Simulation summary

PBEsol ΔSCF on r2SCAN+rVV10 geometries predicts that a surface Hf atom (bonded to 6 O, and to Cl of the adsorbate; 1.6 Å below the adsorbate-free surface's top heavy atom; one of 3 alike) beside reacted Si2Cl6 (split into Cl5Si2 (on Hf and O) and Cl (on Hf)) on hydroxylated monoclinic HfO2(-111), with 2.3 terminal OH and 2.3 bridging OH per nm² (coverage 0.76 per nm²) (remark: its lab check passed, but had no case like this; other products may be lower; less sure for a transition metal in a compound) has an EB(Hf 4f7/2) − EB(substrate Hf 4f7/2) of 0.16 eV.